According to DFT-LDA, W<sub>2</sub>MoPt (P4/mmm) has a heat of formation of -0.07 eV atom⁻¹.

According to PET-MAD-S 1.6 (machine-learned potential), Rb<sub>2</sub>SeCl<sub>4</sub>IBr (I4mm) has a heat of formation of -1.23 eV atom⁻¹.

According to DFT (PBEsol), BaRu<sub>2</sub>BGe<sub>2</sub> (P4/mmm) has a heat of formation of -0.43 eV atom⁻¹.

According to r2SCAN meta-GGA, Cu<sub>2</sub>MoBr<sub>6</sub> (R-3) (remark: doubtful: it includes the strain energy of another functional's geometry) has a heat of formation of -0.67 eV atom⁻¹.

According to DFT (PBEsol), ScZr2MgN (P4/mmm) has a heat of formation of -0.84 eV atom⁻¹.

At the r²SCAN+rVV10 level, HgCd<sub>3</sub>STe<sub>3</sub> (P3m1) shows a heat of formation of -0.46 eV atom⁻¹.

According to r2SCAN meta-GGA, YScRhNi (F-43m) has a heat of formation of -0.65 eV atom⁻¹.

At the DFT (PBEsol) level, Ta<sub>2</sub>Mo<sub>3</sub>C<sub>2</sub>N<sub>3</sub> (P-6m2) shows a heat of formation of -0.61 eV atom⁻¹.